DFT results

Formula & System & Method & Remark & Segregation energy from a substitutional site in bulk CuAl2 (negative if bound) [eV] \\
\hline
Mn at an Al site of the [001] Σ5 (310) symmetric tilt grain boundary in θ-CuAl₂ & substituting on the most compressed Al site, one solute atom per 0.91 nm² & DFT-r2SCAN & not checked against measurements & 0.08 \\